| formula | symmetry | case | theory | result |
|---|---|---|---|---|
| tetragonal Ba2CuAuO4 | #123 | -3% biaxial strain in the (100) plane, other dimensions held | r²SCAN | minimum optical phonon frequency ω_min at the Γ point (imaginary modes negative) 75.32 1/cm |
| tetragonal K2Li2SeTe | #99 | - | LDA | volume 24.9 Å³/atom |
| RbKNaAs | P63mc | - | LDA | volume 31.4 Å³/atom |
| cubic RuAl2 | #225 | - | SevenNet-l3i5 (machine-learned potential) | ΔH_f -0.38 eV/atom |